First-principles data

Formula	Symmetry	System	Method	Remark	Result
S3Sr	Aea2, No. 41	(010) face, 12.1 Å film	PBEsol	-	surface formation energy 0.30 J m-2
MgS2SeZn2	Imm2, No. 44	-	ωB97X	-	theoretical widest gap in the density of states around EF 8.077 eV; theoretical ε(lowest unoccupied) − ε(highest occupied) 8.077 eV
Ba4I5P	C2/m, No. 12	(010) face, 9.7 Å film	r2SCAN	-	surface formation energy 0.32 J m-2
Hf2RhAl3	R-3m	neutral Al-on-Rh antisite, 24-atom cell	r2SCAN	-	electronic DOS in a window of about ±0.4 eV centered on the Fermi energy 0.660 states/eV per atom
Bi3AsS6	Cmc21	Sb substituting for Bi (site 1 of 2), 8.33% Sb	HSE06	doubtful: the cells may differ in a second way, such as a distortion that only some of them made, so their differences needn't come from the stated change	theoretical widest gap in the density of states around EF 1.932 eV; theoretical ε(lowest unoccupied) − ε(highest occupied) 1.932 eV
ordered Sn0.5Ge0.5In2Se4	R3m, No. 160	neutral antisite In on the Se sublattice (next to 1 Ge and 3 In), 28-atom cell	r2SCAN	-	avg. 1NN radial relaxation around the defect (+ outward, − inward) 0.069 Å; largest displacement magnitude among host-lattice atoms 0.985 Å
Ca2Pd3Sb4	I4/mmm, No. 139	-	r2SCAN	-	length of lattice vector a 4.515 Å; c-axis lattice parameter 41.57 Å
Zr2CoS4	Cm	P substituting for S (site 4 of 4), 12.5% P	HSE06	-	total spin moment per cell 3.005 μ_B; largest atomic spin magnetic moment 1.870 μ_B
Fe2Pd5	C2/c, No. 15	(001) face, 3.5 Å film	HSE06	doubtful: it includes the strain energy of another functional's geometry	surface formation energy 1.57 J m-2
GaAl3N3Sb	-	neutral Al vacancy (site 3 of 3) in a sheet, 32-atom cell, from the pure elements	r2SCAN	-	formation energy 7.69 eV
ordered Ni2Ge0.5Si0.5	P4mm, No. 99	neutral Ni vacancy (5-fold site), 24-atom cell	r2SCAN	-	largest displacement magnitude among host-lattice atoms 0.065 Å
Cr2Ga4Sc	I4/mmm, No. 139	(101) face, 3.9 Å film	SOGGA	-	electronic DOS in a window of about ±0.2 eV centered on the Fermi energy 0.900 states/eV per atom; largest atomic spin magnetic moment 0.001 μ_B